Simulation summary

Compound	Symmetry	Functional	Result
Ta-Ru-Pd compound Ta$_{2}$Ru$_{3}$Pd$_{3}$	Pmmm	GGA-PBEsol	G-modulus 142 GPa; elastic modulus (E) 363 GPa
Ti$_{4}$SiC$_{2}$	Cmcm	isotropic Eliashberg theory in r²SCAN	isotropic Eliashberg T$_{c}$ (r2SCAN) 0.0 K